Simulation summary

Task: estimate the MACE-MPA-0 (machine-learned potential) result for LaAu2In2 [I4/mmm] (remark: without LO-TO splitting).
Answer: highest zone-center phonon frequency 140 cm⁻¹

Q: What does GGA-PBEsol give for hexagonal Rh3HfGe2 [No. 194] (remark: without LO-TO splitting)?
A: The highest zone-center phonon frequency is 254 cm⁻¹.

Q: What does GGA-PBEsol give for cubic GaZnMn2 [No. 225] (remark: without LO-TO splitting)?
A: The highest zone-center phonon frequency is 262 cm⁻¹.

Q: What does rVV10 give for rhombohedral TlCaTeI [No. 160] (remark: without LO-TO splitting)?
A: The highest zone-center phonon frequency is 184 cm⁻¹.